First-principles data

HSE gives a Ca atom occupying an Al lattice site next to a N monovacancy (Ca_Al–V_N) in aluminum nitride (AlN) (charge -1, spin 1/2, about C1 symmetry, nucleus: N with 4 Al at 1.87 to 1.93 Å, 4.84 Å from the atom with the most spin) a local p-channel spin population (PAW-sphere projection) of 0.020 electrons.

HSE predicts that an Y atom occupying a Hf lattice site next to an Y atom occupying a Hf lattice site (Y_Hf–Y_Hf) in monoclinic HfO₂ (charge -1, spin 1/2, about C1 symmetry, nucleus: O with 1 Hf at 2.09 Å and 2 Y at 2.26 to 2.33 Å, with the most spin) (remark: a lower, rearranged state exists) has a local p-channel spin population (PAW-sphere projection) of 0.656 electrons.

HSE predicts that a Hf atom occupying an Al lattice site next to an Al monovacancy (Hf_Al–V_Al) in θ-Al₂O₃ in C2/m (charge +1, spin 3/2, on the Al site with 4 O at a mean 1.77 Å and the Al site with 4 O at a mean 1.77 Å, about Cs symmetry, nucleus: O with 1 Al at 1.81 Å and 1 Hf at 1.98 Å, 2.92 Å from the atom with the most spin) (remark: the ground state is unsure) has a local p-channel spin population (PAW-sphere projection) of 0.592 electrons.

HSE predicts that Sc on Zr's site in monoclinic ZrO2 in P21/c (charge 0, spin 1/2, about C1 symmetry, nucleus: O with 2 Zr at 2.02 to 2.13 Å and 1 Sc at 2.06 Å, 2.79 Å from the atom with the most spin) (remark: a lower, rearranged state exists) has a local p-channel spin population (PAW-sphere projection) of 0.024 electrons.

HSE predicts that an Al atom occupying a La lattice site next to a N atom occupying an O lattice site (Al_La–N_O) in hexagonal La₂O₃ in P3̄m1 (charge 0, spin 1/2, on the O site with 6 La at a mean 2.73 Å, about Cs symmetry, nucleus: O with 1 Al at 1.80 Å and 3 La at 2.55 to 2.66 Å, 3.2 Å from the atom with the most spin, mean of 2 alike) (remark: this charge is never the stable one) has a local p-channel spin population (PAW-sphere projection) of 0.014 electrons.

HSE predicts that a N atom occupying an O lattice site next to an Y monovacancy (N_O–V_Y) in cubic O₃Y₂ (charge 0, spin 1, on the Y site with 6 O at a mean 2.28 Å, about C1 symmetry, nucleus: N with 1 O at 1.26 Å and 2 Y at 2.70 to 2.75 Å, part of the defect and with the most spin) has a local p-channel spin population (PAW-sphere projection) of 0.867 electrons.

HSE predicts that Hf on Ga's site next to interstitial O in β-Ga2O3 in C2/m (charge 0, spin 1/2, on the Ga site with 6 O at a mean 2.00 Å, about C1 symmetry, nucleus: O with 1 Ga at 2.00 Å, 2 O at 2.05 to 2.20 Å and 1 Hf at 2.08 Å, part of the defect and with the most spin) (remark: this charge is never the stable one) has a local p-channel spin population (PAW-sphere projection) of 0.563 electrons.

HSE gives a F atom occupying an O lattice site next to a Sr atom occupying a Hf lattice site (F_O–Sr_Hf) in hafnium zirconium oxide (HfZrO₄) in Pc (polar orthorhombic phase, Hf and Zr in alternate (001) planes, charge 0, spin 1/2, on the O site with 2 Hf and 1 Zr at a mean 2.11 Å, about C1 symmetry, nucleus: O with 1 Hf at 2.01 Å, 1 Zr at 2.14 Å, 1 O at 2.26 Å and 1 Sr at 2.52 Å, 2.26 Å from the atom with the most spin) (remark: this charge is never the stable one; the defect's images may have set the spin's place) a local p-channel spin population (PAW-sphere projection) of 0.391 electrons.